According to ωB97X-D3(BJ), the gas-phase ligand exchange Pt(acac)2 + Al(CH3)2Cl → Pt(acac)Cl + Al(acac)(CH3)2 (acac: acetylacetonate) has a length of the reacting Pt–O bond in the first reactant of 1.99 Å, a first-reactant Mayer bond order for the Pt–O bond that undergoes reaction of 1.21, a Hirshfeld charge q_Pt in reactant 1 of 0.34 e, a second reactant's reacting Al–Cl bond length of 2.11 Å, a second-reactant Mayer bond order for the Al–Cl bond that undergoes reaction of 1.14 and a q_Hirshfeld(Al) in reactant 2 of 0.58 e.